Computed values

Task: estimate the PBEsol on r2SCAN geometries result for an extra yttrium atom in organosilicate glass (SiCOH) in which every Si bears one methyl group (mean of per-cell minimum-energy sites) (remark: not checked against measurements; the glass is a bond-switching model).
Answer: (2+/+) double donor level above the valence band 0.76 eV and (+/0) donor level above the valence band 4.43 eV

Q: What does PBEsol on rescaled r2SCAN geometries give for interstitial O diffusion in titanium monocarbide (Fm3̄m, no. 225) (at the energy minimum O displaces one C atom and sits on its lattice site) (remark: not checked against measurements; a lower path may have been missed)?
A: The Em (3D diffusion, without ZPE) is 4.34 eV and the ZPE-corrected 3D migration barrier (ZPE from r2SCAN) is 4.31 eV.

Task: estimate the PBEsol on HSE06 geometries result for N on O's site next to a vacancy of La in hexagonal La2O3 (P-3m1) (charge -3, spin 1/2, on the O site with 6 La at a mean 2.73 Å, about C1 symmetry, nucleus: La with 6 O at 2.38 to 2.75 Å and 1 N at 2.74 Å, 2.74 Å from the atom with the most spin, mean of 2 alike) (remark: the isotropic part lacks core polarization).
Answer: isotropic part of the ¹³⁹La hyperfine tensor -12.6 MHz and ¹³⁹La dipolar hyperfine term A_dip (A∥ = A_iso + 2A_dip) 1.74 MHz

Task: estimate the LAK on r2SCAN geometries result for an O atom (bonded to 1 In and 3 Zn; 3.91 Å from the defect) at an O vacancy (charge +2; the missing O was bonded to 2 In and 1 Zn; nearest metals Zn at 2.2 Å, In at 2.6 Å, In at 2.6 Å, Zn at 2.9 Å and In at 3.1 Å) in amorphous In-Ga-Zn-O (In:Ga:Zn = 3:1:2) (remark: such values missed their lab check; a learned potential made the glass).
Answer: oxygen-17 quadrupolar coupling C_Q 3.36 MHz

Task: estimate the r²SCAN result for V on an interstitial site at the 90° Lomer dislocation in silicon (Fd3̄m, no. 227) (Burgers vector 1/2⟨110⟩, line along ⟨110⟩, glide plane (001), core structure: 5/7 ring, one defect per 15.4 Å of line) (remark: not checked against measurements; the crystal between the cell's cores is strongly sheared).
Answer: ε(+2/+1) − E_VBM,bulk at the core 0.26 eV, ε(+1/0) − E_VBM,bulk at the core 0.28 eV, Fermi level above the bulk VBM at which the defect in the bulk changes between charge states +2 and +1 0.21 eV and Fermi level above the bulk VBM at which the defect in the bulk changes between charge states +1 and 0 0.57 eV

Task: estimate the LAK on r2SCAN geometries result for an O atom (bonded to 2 Ga and 2 Zn; 3.54 Å from the defect) at an O vacancy with one H 3.0 Å away (charge -1; as H on metal; the missing O was bonded to 1 In, 1 Ga and 1 Zn; the metals nearest to the vacant site are Zn at 1.6 Å, In at 2.0 Å, Ga at 2.5 Å, Zn at 3.1 Å and Zn at 3.5 Å) in amorphous InGaZnO4 (cooled at 270 K/ps) (remark: such values missed their lab check; a learned potential made the glass; it may ionize in a larger cell; metals trap two of the electrons, and in HSE06 such forms are almost never as stable as charge +1; includes a lasting rearrangement of the glass).
Answer: oxygen-17 quadrupolar coupling C_Q -2.34 MHz

Task: estimate the rev-vdW-DF2 result for the band of the Si-O stretch of OH bonded to Si (mixed with the bend of OH bonded to Si; motion of the slab's own bonds; 6 modes per cell) at the reacting site before the step Ru(chd)(CO)3 → Ru(chd)(CO)2* + CO (chd = 1,3-cyclohexadiene) on α-cristobalite SiO2(101) with 4.9 single silanols per nm² (1.6 nm² cell) (remark: such values missed their lab check in r2SCAN+rVV10).
Answer: harmonic freq. (intensity-weighted avg.) 893 cm^-1

Q: What does harmonic transition-state theory on r2SCAN+rVV10//rev-vdW-DF2 give for SiHCl₃(ads) → SiCl₃(ads) + H(ads) on Si-terminated Mo₃Si(110), N(CH₃)₂-precovered at 3.7 nm⁻² (1.35 nm² of surface per periodic cell) (remark: the same calculation in rev-vdW-DF2 missed its lab check on clean surfaces' barriers; the layer rearranges into a higher form than its reference, and a lower one may exist; the search may have missed a lower arrangement of the layer; any barrier to entering the layer is left out; may be too fast, as any rise to the separated fragments isn't counted)?
A: The base-10 logarithm of the reaction probability per incident gas molecule at 300 °C, if not blocked by the layer is -5.5.

Task: estimate the HSE06 result for H-decorated Se_Si near the (001) Si–SiO₂ interface (3.7 angstroms inside the silicon from interface 1) (remark: one site in one model).
Answer: integrated spin density in charge state +1 0.00 μB

Task: estimate the optB88-vdW//rev-vdW-DF2 result for the surface reaction NH₃(ads) + F(ads) → NH₂(ads) + HF(ads) on Si-terminated HfSi(210) (lattice parameters b < c < a) (remark: the same calculation in rev-vdW-DF2 missed its lab check).
Answer: barrier height from the separately adsorbed reactants 1.92 eV

Q: What does HSE06 on r2SCAN geometries give for an O atom (bonded to 4 Zn; 3.66 Å from the defect) at interstitial H (charge +1; as a hydroxyl; nearest metals In at 2.6 Å, In at 2.7 Å, In at 3.0 Å, In at 3.1 Å and In at 3.1 Å) in amorphous indium zinc oxide with an atomic In:Zn ratio of 2:1 (remark: such values missed their lab check; a learned potential made the glass; includes a lasting rearrangement of the glass)?
A: The oxygen-17 quadrupolar coupling C_Q is 1.89 MHz.

Q: What does a mean-field microkinetic model on optB88-vdW//rev-vdW-DF2 (worse than guessing on published processes) give for thermal ALD of Ni on Ni(111) from Ni(tmeda)Cl2, then chd (doses: 10 Pa for 2 s then 100 Pa for 10 s, with 5 s purges, chd: 1,3-cyclohexadiene, tmeda: tetramethylethylenediamine) (remark: this model missed its lab check; the model has no sink for the precursor's carbon, so any that stays limits growth; no growth of Ni, with solid C favoured; that may be false, as this functional puts deposition too far uphill)?
A: The net growth per cycle of nickel at a deposition temperature of 400 °C is 0.14 atoms/nm².

Task: estimate the HSE06 result for the point defect Ir_Hf in t-hafnia (remark: spin-orbit coupling matters here, and is left out; less sure for a partly filled d or f shell; an unsure finite-size correction; the host's gap may be too narrow).
Answer: (7+/6+) transition level above the valence band 0.65 eV and (7+/6+) transition level below the conduction band 5.69 eV

Task: estimate the LC-ωPBE-D3(BJ)/SMD//B3LYP-D4 result for the wet-etch step in which aqueous F⁻ together with NH₄⁺ breaks the Si-O bond of Si(OSiH₃)(OH)₂-OH (cluster model for SiO₂) (associative route in 1 M pre-associated etchant with 3 extra explicit solvent waters) (remark: this method missed its lab check).
Answer: relative Gibbs energy of the post-reaction complex (25 °C, separated reactants as zero) 22.2 kJ mol⁻¹

Task: estimate the LDA result for perovskite LaLuO3 ((110) film at +2% biaxial strain, space group Pnma, pseudocubic axes a ≤ b) (remark: not checked against measurements).
Answer: lattice constant a 4.095 Å, length of lattice vector b 4.095 Å, lattice constant c 4.187 Å, V/Z 70.13 Å³, average M–X–M angle between connected octahedra 142.4 degrees and maximum deviation from 90° of the angles between lattice vectors 2.6 degrees

Task: estimate the HSE06 result for Ta on Mg's site in MgZn3Se4 (P-43m) (an ordered alloy) (remark: spin-orbit coupling matters here, and is left out; less sure for a partly filled d or f shell; the host's gap may be too narrow).
Answer: (3+/2+) triple donor level above the valence band 0.58 eV, (3+/2+) triple donor level below the conduction band 2.06 eV, (2+/+) double donor level above the valence band 1.08 eV and (2+/+) double donor level below the conduction band 1.56 eV

Q: What does r2SCAN on r2SCAN+rVV10 geometries give for the reaction P-O + H2S → P-SH + H-O of one molecule with one P-O bond in Si₂₈B₆P₄O₇₅ model of BPSG with three B and two P for every 14 Si (one typical site, d(P–O) = 1.59 Å, ∠P–O–Si = 129°, attacked P coordination 4 O, leaving O coordination 1 P + 1 Si) (remark: not checked against measurements; the glass is a bond-switching model)?
A: The initial-state energy (molecule next to the bond) referenced to the free gas and the bare glass is 0.73 eV.

Task: estimate the HSE06 ΔSCF on r2SCAN+rVV10 geometries result for a surface O atom (bonded to H and Zn, and to In of the adsorbate; donating an H bond to O; 0.6 Å above the adsorbate-free surface's top heavy atom) beside the adsorbed product of the step O-H* + InMe2(dmp) → O-InMe(dmp)* + CH4 (dmp = 3-dimethylaminopropyl) on hydroxylated wurtzite ZnO(0001), with 5.6 bridging OH per nm² (coverage 0.92 per nm²) (remark: its lab check passed, but had no case like this; the slab has an unscreened polarization field; the slab's own field lowers the top's lines by roughly 0.2 eV against the substrate's; the product may have lower forms).
Answer: O 1s binding energy (referenced to the vacuum level of the adsorbate-free surface, calibrated to one measured line) 534.09 eV and binding energy offset of the oxygen 1s photoemission peak from the substrate's own peak 0.97 eV

Q: What does r2SCAN ΔSCF on r2SCAN+rVV10 geometries give for a Cl atom (bonded to Si) of intact adsorbed SiH2Cl2 on bare (101̄0) β-Si₃N₄ (adsorbed at a surface density of 0.76 × 10¹⁴ per cm²) (remark: not checked against measurements; at best metastable, as a reacted form is lower)?
A: The Cl 2p3/2 binding energy shift relative to Cl bonded to Si in gas-phase SiH₂Cl₂ is -0.15 eV, the ΔBE_initial(Cl 2p3/2) vs. Cl bonded to Si in SiH₂Cl₂(g) is 0.99 eV and the final-state effect on the Cl 2p3/2 core-electron binding energy shift from Cl bonded to Si in gaseous SiH₂Cl₂ is -1.14 eV.

Task: estimate the LC-ωPBE-D3(BJ)/SMD//B3LYP-D4 result for aqueous-phase silicon–nitrogen bond hydrolysis assisted by HF in silicon nitride modeled as the Si(NH₂)₃-NH₂ cluster (3 additional explicit H₂O, etchant at 1 mol L⁻¹, associative reaction path) (remark: this method missed its lab check; another of the molecules may react from a side branch more easily; ωB97M-V's Si-N barriers are far below those from measured etch rates).
Answer: Δ‡G at 25 °C (greatest increase from the reactants or any preceding local minimum) 46.5 kJ mol⁻¹ and log10 of the Eyring rate constant per bond (s⁻¹) at 25 °C and 1 M etchant 4.7

Task: estimate the r2SCAN ΔSCF result for an O atom (of a hydroxyl; neighbours Ga at 1.98 Å (which has 3 O), Ga at 2.14 Å (5 O), In at 2.26 Å (5 O); H at 0.973 Å; 0.97 Å from the defect) at interstitial H (charge -1; as a hydroxyl; nearest metals Ga at 2.4 Å, Ga at 2.7 Å, Ga at 2.7 Å, Zn at 2.7 Å and Zn at 2.7 Å) in amorphous In-Ga-Zn-O (In:Ga:Zn = 1:3:2) (remark: a learned potential made the glass; metals trap two of the electrons, and in HSE06 such forms are almost never as stable as charge +1; includes a lasting rearrangement of the glass; without the cell's charged background, about 0.2 eV higher per unit of positive charge).
Answer: O 1s core-level binding energy shift relative to the O average in the defect-free film 1.54 eV

Task: estimate the ωB97X-D3(BJ) result for gaseous NbF5(thf)⁻ (doublet, anion of: pentafluoro(tetrahydrofuran)niobium).
Answer: Nb partial atomic charge (Hirshfeld) 0.73 e, least positive fluorine partial atomic charge (Hirshfeld) -0.39 e, highest q_Hirshfeld among the F atoms -0.31 e, summed Hirshfeld atomic charges of the THF ligand 0.04 e, Hirshfeld atomic spin population of niobium 0.82 and min. Hirshfeld spin on one F atom 0.00

Task: estimate the LAK on r2SCAN geometries result for an O atom (bonded to 2 In and 2 Zn; 3.07 Å from the defect) at two interstitial H from a split H2 (charge 0; as one H on metal and a hydroxyl; the metals nearest to either H are Zn at 1.7 Å, Zn at 2.0 Å, In at 2.5 Å, In at 2.6 Å and In at 2.6 Å) in amorphous In-Ga-Zn-O (In:Ga:Zn = 5:1:3) (remark: such values missed their lab check; a learned potential made the glass).
Answer: oxygen-17 quadrupolar coupling C_Q 2.93 MHz

Q: What does r2SCAN+rVV10//rev-vdW-DF2 give for surface reaction Zr(C₂H₄)Br₃* → ZrBr₃* + C₂H₄* over Al-terminated D0_23-ZrAl₃(110) (remark: this method puts whole depositions too far uphill)?
A: The reaction energy for separately adsorbed reactants and products is 0.66 eV.

Q: What does r2SCAN-D4//ωB97X-D3(BJ) give for Ta(CH₃)₃Cl₂ + CH₃OH → Ta(CH₃O)(CH₃)₂Cl₂ + CH₄ (gas-phase protonolysis) (remark: the same calculation in ωB97M-V missed its lab check on activation energies)?
A: The H(TS) − H(separated reactants) at 298 K on the singlet (S = 0) surface is 17.9 kJ mol⁻¹.

Q: What does LAK on r2SCAN geometries give for an O atom (bonded to 3 In at 2.06 to 2.20 Å) in amorphous indium gallium oxide with an atomic In:Ga ratio of 2:1 (undefected host, quenched structure no. 4) (remark: such values missed their lab check; a learned potential made the glass)?
A: The oxygen-17 quadrupolar coupling C_Q is 4.21 MHz.

Task: estimate the RPBE//rev-vdW-DF2 result for Al(CH3CH(CH2)CH3)3 adsorbed on Al-terminated RuAl(100) precovered with 13.6 O per nm² (1.61 nm² cell) (remark: the same calculation in rev-vdW-DF2 missed its lab check on clean surfaces; the surface itself rearranges; the layer rearranges into a lower form than its reference; an adsorbed state may be short-lived; the search may have missed a lower arrangement of the layer; may include a further rebuilding of the surface; the clean surface was searched harder than the layer; it binds differently on the clean surface).
Answer: shift in adsorption energy vs. the clean surface (positive if weaker) 0.07 eV

Task: estimate the r2SCAN+rVV10 result for C (P63/mmc) (graphitic structure, in tension along [2-1-10], other stresses relaxed).
Answer: gap between the layers (at 0% tensile strain) 3.333 Å, gap between the layers (at 1% tensile strain) 3.341 Å, gap between the layers (at 2.5% tensile strain) 3.345 Å, gap between the layers (at 5% tensile strain) 3.341 Å, gap between the layers (at 7.5% tensile strain) 3.332 Å and gap between the layers (at 10% tensile strain) 3.353 Å

Q: What does r²SCAN give for an In atom (bonded to 6 O; 3.76 Å from the defect) at an O vacancy holding one H (charge +1; as H on metal; the missing O was bonded to 1 In and 3 Zn; nearest metals Zn at 2.1 Å, Zn at 2.2 Å, Zn at 2.4 Å, In at 2.4 Å and Zn at 3.1 Å) in amorphous indium zinc oxide with an atomic In:Zn ratio of 1:5 (remark: such values missed their lab check, which had only other elements; a learned potential made the glass)?
A: The ¹¹⁵In NMR quadrupolar coupling parameter C_Q is -236 MHz and the asymmetry parameter η of the electric field gradient tensor is 0.29.

Q: What does HSE06 give for the point defect V_La in rhombohedral LAO (total magnetization (μB): 3 for q = 0, 2 for q = -1) (remark: the spin is unsure)?
A: The ΔQ in the one-dimensional configuration coordinate diagram (0/-1) is 3.06 amu^½ Å and the maximum atomic displacement between charge states 0 and -1 is 0.20 Å.

Q: What does ωB97M-V/SMD//B3LYP-D4 give for the transition state in the aqueous cleavage of the Si-N bond of Si(CH3)3-NHSiH3 (a cluster model of SiCN) by HF2⁻ with NH4⁺ (3 further explicit waters, etchant at 1 mol/L, its parts already together, direct path with no adduct; at this point: Si-F forms and Si-N breaks)?
A: The Wiberg bond order (WBO) of the silicon–nitrogen bond to the leaving group is 0.52, the q_IAO(central Si) is 1.48 e, the q_IAO(leaving N) is -0.94 e and the Wiberg bond order of the Si–F bond being formed is 0.11.

Task: estimate the HSE06 ΔSCF on r2SCAN+rVV10 geometries result for a C atom (bonded to 3 H and S) of intact adsorbed MeSH on hydroxylated monoclinic ZrO2(-111), with 4.5 bridging OH per nm² (coverage 0.75 per nm²) (remark: its lab check passed, but had no case like this; at best metastable, as a reacted form is lower).
Answer: C 1s binding energy (referenced to the vacuum level of the adsorbate-free surface, calibrated to one measured line) 290.59 eV